Computed values

Sc2WB6 [R-3m] by r2SCAN -> formation energy per atom -0.9 eV atom⁻¹
W2CuSn [F-43m] by r2SCAN -> average volume per atom 16 Å³/atom
CuCoO(AsO4) [P-1] by r2SCAN+U+rVV10 -> average volume per atom 11 Å³/atom
Ti2GaN [P63/mmc] by r2SCAN -> rigidity modulus 121 GPa, elastic modulus 294 GPa
Zn3InGaN4 [C2] by r2SCAN -> calculated density 5.33 g/cm3, decomposition energy (negative if stable) 67 meV/atom, crystal binding energy relative to isolated atoms 3.32 eV atom⁻¹
LiSc2O3 [Immm] by r2SCAN -> K0 160 GPa
Na2HgTe2 [I-42d], (1 1 0) facet by r2SCAN+rVV10 -> γ_surf 0.3 J/m^2
Zr4Ru [I4/m], (3 1 0) facet by r2SCAN -> E_vac − EF 4.2 eV
AuCrS2 [P63/mmc], (10-11) facet by r2SCAN -> γ_surf 0.8 J/m^2
Mn3Ni2N [P4132] by r2SCAN -> maximum local moment m_max 3.15 μ_B, μ0M 0.86 T, absolute spin polarisation at the Fermi level 24 %, E(lowest non-FM order) − E(FM) -39 meV per magnetic atom
FeV(BO3)2 [R-3], element: V by PBEsol+U+V -> average linear-response Hubbard U 6.14 eV, linear-response inter-site V averaged over the ligands 1.07 eV, d character of the VBM (PBEsol+U+V) 17 %
CsAgF3 [I4/mcm] by r2SCAN -> maximum local moment m_max 0.42 μ_B, μ0M 0.00 T, E(lowest non-FM order) − E(FM) -26 meV per magnetic atom
double perovskite Sr2CrOsO6 [R-3] by r2SCAN -> theoretical bandgap 1.1 eV
ZrTiVO6 [Pca21] by r2SCAN -> theoretical bandgap 0.4 eV
Mo4Fe4GeSi3 [Pm] by r2SCAN -> average volume per atom 13 Å³/atom
ZrAsTe [Immm] by r2SCAN+rVV10 -> K0 71 GPa
AgNOF4 [P21/c], compare: mixture by RPBE -> RPBE band gap 1.72 eV
ZnFe3(P2O7)2 [P21/c] by r2SCAN+U -> K0 109 GPa
Sr5Bi6NiO12Br6 [Amm2] by r2SCAN+rVV10 -> rigidity modulus 26 GPa, elastic modulus 64 GPa
NaBaAs [P63/mmc] by HSEsol -> average volume per atom 29 Å³/atom
FeRhPd6 [Fm-3m] by r2SCAN -> total magnetic moment per atom 0.9 μB per atom
BaAg2MnO6 [P21/m] by r2SCAN -> formation energy per atom -1.3 eV atom⁻¹
Ag2HfGeO5 [Pnma] by r2SCAN -> total magnetic moment per atom 0.0 μB per atom
MgV2B6 [P63/mmc] by PBEsol -> formation energy per atom -0.6 eV atom⁻¹
WMoN4 [Imm2] by r2SCAN -> calculated density 9.80 g/cm3, crystal binding energy relative to isolated atoms 5.84 eV atom⁻¹
CaNiN2 [Pm] by r2SCAN -> total magnetic moment per atom 0.0 μB per atom
NaLiHgO2 [P4/nmm] by r2SCAN -> average volume per atom 17 Å³/atom
CsCe(BO3)(CO3) [P2/c] by r2SCAN+rVV10 -> formation energy per atom -2.6 eV atom⁻¹
rhodium orthovanadate [Cmcm] by HSE06 -> theoretical bandgap 2.1 eV
Ta4Si [Cmcm] by r2SCAN -> theoretical bandgap 0.0 eV
TiTa2Mn [F-43m] by r2SCAN -> formation energy per atom 0.1 eV atom⁻¹
Cr2NbN2 [P-3], double counting: fixed, bands: r2scan, kelvin: 600 by r2SCAN+DMFT at 600 K with a fixed double counting, paramagnetic -> DMFT-calculated electronic gap of the paramagnet 0.0 eV, maximum single-axis long-lived local moment of the paramagnetic phase from DMFT 0.69 μ_B, maximum root-mean-square z component of the instantaneous local moment in DMFT 2.11 μ_B